Computed values

Task: estimate the DFT-r2SCAN result for NiAs-type nickel polonide.
Answer: electrical resistivity due to phonon scattering at 300 K along the least resistive direction 11.62 μΩ·cm

Task: estimate the PBEsol, quasi-harmonic to first order result for Zr3AlN (Cmcm).
Answer: PBEsol coefficient of linear thermal expansion (CLTE) at 300 K, averaged over the three axes 6.6 10⁻⁶/K, average αL (PBEsol, 300–1000 K) 7.3 10⁻⁶/K, PBEsol Grüneisen parameter γ at 300 K 1.30 and PBEsol thermal pressure coefficient at 300 K 2.79 MPa/K

Task: estimate the DFT-PBEsol result for Hf3C2As (P63/mmc) (wavelength: 633, thickness: 10).
Answer: minimum principal-axis plasma energy ħω_p,min 2.76 eV, median-to-maximum ratio of the plasma frequencies along the three principal axes 1, reflectance (633 nm) 60 %, plasmonic quality factor −ε1/ε2 at 633 nm 0.18, lightness index L* 76 and color coordinate a* 5

Task: estimate the DFT-r2SCAN result for KAl(SeO4)2 (P-3).
Answer: enthalpy of formation -1.5 eV atom⁻¹

Q: What does DFT-r2SCAN give for Re2O5(OH) (Amm2)?
A: The volume per atom is 12 Å3/atom.

Task: estimate the PBEsol, Reuss's bound at 300 K result for AcC6 (P6/mmm).
Answer: BR (300 K, PBEsol) 139.8 GPa

Task: estimate the r2SCAN+rVV10 result for bromine monofluoride (Pnma).
Answer: density ρ 3.77 g cm⁻³, energy above the lowest-energy combination of other phases 166 meV per atom and cohesive energy Ec 1.66 eV atom⁻¹

Q: What does DFT-r2SCAN give for RbBiMo2O8 (Pccm)?
A: The magnetic moment is 0.0 μB per atom.

Task: estimate the the Bethe-Salpeter equation (on r2SCAN's bands) result for BaCaO2 (R-3m).
Answer: Bethe-Salpeter binding energy Eb of the first singlet exciton 0.449 eV, energy of the first bright exciton relative to the lowest singlet exciton 0.000 meV, total oscillator strength density of the lowest-lying bright exciton 0.35 per nm³ and exciton singlet–triplet splitting 52.9 meV

Task: estimate the DFT-r2SCAN result for sodium tetrafluoroberyllate (Fddd).
Answer: magnetic moment 0.0 μB per atom

Q: What does DFT-r2SCAN give for magnesium nickel hydride (Fddd)?
A: The calculated smallest valence-to-conduction band separation at the same k-point is 0.55 eV.
When Mg2NiH4 (low-temperature monoclinic, C2/c) is measured, the band gap is 1.68 eV (powder, resistivity and reflection).

Task: estimate the DFT-HSE06 result for LiAlSiSe4 (I222).
Answer: calculated smallest valence-to-conduction band separation at the same k-point 3.57 eV